First-principles data

Q: What does r2SCAN+rVV10 give for an AlSr3N3(1 0 0) slab in P21/c?
A: The ionisation energy is 1.97 eV.